DFT results

According to DFT-r2SCAN, Ba2Pd3Ga2 (#12) has a Ga 4p electron count per atom (filled states) of 2.4 and a barycentre of the filled part of the Ga 4p band referenced to the Fermi energy of -2.46 eV.